{"formula": "monoclinic HfO2", "sg": "P21/c", "case": "Mg on Hf's site next to a vacancy of O", "xc": "DFT (r2SCAN)", "lowest energy found at a separation of 3.57 Å relative to the nearest-neighbor pair (charge state 0) [eV]": 0.96, "lowest energy found at a separation of 3.73 Å relative to the nearest-neighbor pair (charge state 0) [eV]": 1.09, "lowest energy found at a separation of 3.92 Å relative to the nearest-neighbor pair (charge state 0) [eV]": 0.97, "lowest energy found at a separation of 4.28 Å relative to the nearest-neighbor pair (charge state 0) [eV]": 1.01, "lowest energy found at a separation of 4.52 Å relative to the nearest-neighbor pair (charge state 0) [eV]": 0.99, "lowest energy found at a separation of 4.77 Å relative to the nearest-neighbor pair (charge state 0) [eV]": 0.97}
{"formula": "wurtzite GaN", "case": "B_Ga-Ge_Ga", "xc": "DFT (r2SCAN)", "lowest energy found at a separation of 4.5 Å relative to the nearest-neighbor pair (charge state +1) [eV]": -0.06}